Calculated properties

* a-GaZnO (Ga:Zn = 2:1), O atom (bonded to 2 Ga and 1 Zn; 3.77 Å from the defect) at an O vacancy (charge 0; the missing O was bonded to 2 Ga and 1 Zn; nearest metals Ga at 1.5 Å, Ga at 1.6 Å, Zn at 2.4 Å, Zn at 3.1 Å and Ga at 3.2 Å): DFT (r2SCAN) (remark: such values missed their lab check; a learned potential made the glass) quadrupole coupling C_Q of ¹⁷O 5.42 MHz, field-gradient asymmetry η 0.69